Calculated properties

Within HSE06, Co incorporated on the Hf sublattice (Co_Hf) in hafnon (HfSiO₄) (charge -1, spin 2, about C2v symmetry, nucleus: Si with 4 O at 1.63 to 1.64 Å, 3.61 Å from the atom with the most spin, mean of 2 alike) is found to have a net spin within the atom's Voronoi cell of 0.007 electrons, a local s-channel spin population (PAW-sphere projection) of 0.002 electrons, an atomic p spin population ρp (PAW sphere) of 0.005 electrons and an integrated d spin density inside the atomic PAW sphere of 0.003 electrons.

Within HSE06, Au incorporated on the Si sublattice (Au_Si) in zinc-blende SiGe (F4̄3m, cubic) (an ordered alloy, charge +1, spin 1, about C1 symmetry, nucleus: Ge with 3 Si at 2.39 to 2.40 Å and 1 Au at 2.50 Å, 2.5 Å from the atom with the most spin) (remark: the ground state is unsure) is found to have a net spin within the atom's Voronoi cell of 0.260 electrons, a local s-channel spin population (PAW-sphere projection) of 0.014 electrons, an atomic p spin population ρp (PAW sphere) of 0.137 electrons and an integrated d spin density inside the atomic PAW sphere of 0.003 electrons.